Computed values

At the PBEsol level, TiTaCr (Imma, no. 74) shows a calculated E_gap of 0.00 eV.

According to r2SCAN, a neutral phosphorus vacancy defect (site 4 of 7) in InGaAl5P7 (R3m, no. 160) (42-atom cell) (remark: doubtful) has a total spin magnetic moment of the cell of 1 Bohr magnetons.

At the PET-OMAD-S (machine-learned potential) level, the Mg2Ru2P(100) surface (P4/mbm, no. 127) (6.0 Å film) shows a specific surface energy of 2.00 J m⁻².

At the PBEsol level, a substitutional nickel impurity at the aluminum site in Sr3Al2As4 (C2/c, no. 15) (1 in 8) shows a substitutional energy of 1.97 eV.

According to SevenNet-0 (machine-learned potential), P substituting for As (site 1 of 2) in Al4As3Sb (I-42m) (1 in 15) has a substitutional energy of -0.19 eV.

According to HSE06, the GaAlTe3(010) surface (Cc, no. 9) (6.3 Å film) has an EA of 4.21 eV.

At the LDA level, a substitutional hafnium impurity at the copper site in copper(II) metasilicate (P21/m, no. 11) (1 in 6) (remark: not the ground state; doubtful: the moment doesn't fit the electron count, so bands are partly filled on this k-mesh) shows a total spin magnetic moment of the cell of 1.611 Bohr magnetons and a max. atomic spin moment ms of 0.438 Bohr magnetons.

At the MS0 level, a substitutional silicon impurity at the arsenic site in MgPt5As (P4/mmm, no. 123) (1 in 4) shows a near-Fermi-level density of states (DOS, window half-width ≈ 0.4 eV) of 0.452 states/eV per atom.

At the PBEsol level, a substitutional tin impurity at the gallium site in Sr2CuGaO3S (P4/nmm, no. 129) (25% Sn) (remark: doubtful) shows a total spin magnetic moment of the cell of 0.250 Bohr magnetons and a max. atomic spin moment ms of 0.032 Bohr magnetons.

According to r²SCAN+rVV10, Al3GaTe10 (Cm) has an electron effective mass m* of 0.29 m₀.

At the r2SCAN level, Ti3Pd7 (C2/m, no. 12) shows a calculated E_gap of 0.00 eV.

According to r2SCAN, a (001) surface slab of Sc2TaNbGe2 (about 15 Å thick, with Ti for the outermost Sc) has a near-Fermi-level density of states (DOS, window half-width ≈ 0.2 eV) of 0.558 states/eV per atom, a near-EF spin polarization of 38.95 % and a max. atomic spin moment ms of 1.167 Bohr magnetons.

At the HSE06 level, a neutral arsenic vacancy defect (site 2 of 8) in In3AlAs4 (Pm, no. 6) (32-atom cell) shows a calculated largest spacing between adjacent energy levels near the Fermi level of 0.406 eV and a calculated energy of the lowest unoccupied state relative to the highest occupied state of 0.000 eV.

At the r2SCAN level, ZrAuCuNi3 (R3m, no. 160) shows a crystal density of 11.09 g/cc, a mean nearest-neighbour distance of 2.532 Å, a lattice constant a of 4.828 Å, a c of 11.75 Å, an average distance d_avg from Cu to the 6 nearest atoms of 2.403 Å and an average distance d_avg from Ni to the 6 nearest atoms of 2.410 Å.

At the TASK level, WMoSSe3 (Pmc21, no. 26) shows a direction-averaged hole mass mh (harmonic mean) of 0.860 m₀.

At the MS0 level, SnSTe (P21/c) (remark: doubtful: it includes the strain energy of another functional's geometry) shows a formation energy per atom of -0.19 eV atom⁻¹.

According to HSE12s, the Pt2AuZn6(010) surface (C2/m, no. 12) (3.8 Å film) has a near-Fermi-level density of states (DOS, window half-width ≈ 0.2 eV) of 0.270 states/eV per atom.

According to PBEsol, a substitutional gallium impurity at the zinc site in BeZn3S4 (P-43m, no. 215) (1 in 12) has a total spin magnetic moment of the cell of 0.926 Bohr magnetons and a max. atomic spin moment ms of 0.234 Bohr magnetons.

According to HSE06, YSc2Sb3 (I4/mmm, no. 139) (remark: doubtful: it includes the strain energy of another functional's geometry) has a formation energy per atom of -1.21 eV atom⁻¹.

At the HSE06 level, a substitutional platinum dopant (14-fold site) in titanium (P6/mmm, no. 191) (1 in 36) shows a near-Fermi-level density of states (DOS, window half-width ≈ 0.4 eV) of 0.635 states/eV per atom.

At the r²SCAN+D3(BJ) level, a neutral platinum vacancy defect (site 1 of 5) in Pt5Se7Te3 (P3m1, no. 156) (45-atom cell) shows a near-Fermi-level density of states (DOS, window half-width ≈ 0.4 eV) of 0.280 states/eV per atom.

According to r²SCAN+rVV10, BaVF6 (R-3m) (remark: doubtful) has an electron effective mass m* of 7.73 m₀.

At the HSE06 level, the Si4C3Ge(010) surface (Pmc21, no. 26) (11.3 Å film) shows a specific surface energy of 1.59 J m⁻².

According to HSE06, HfWN (P3m1, no. 156) has a calculated E_gap of 0.00 eV.